Simulation summary

[r2SCAN] ZnCd2MgO4 (Imma): root-mean-square displacement of Mg along one axis at 298 K = 0.076 Å, root-mean-square displacement of Cd along one axis at 298 K = 0.072 Å, root-mean-square displacement of Zn along one axis at 298 K = 0.080 Å, root-mean-square displacement of O along one axis at 298 K = 0.081 Å
[r2SCAN] Na3InP2O8 (C2/m): Fröhlich polaron constant α of conduction electrons = 3.91, stabilisation energy of the electron polaron = 183 meV, electron-polaron mass m_pol = 1.3 m_0, Fröhlich coupling constant α for holes = 7.98, ⟨ħω_LO⟩ = 44 meV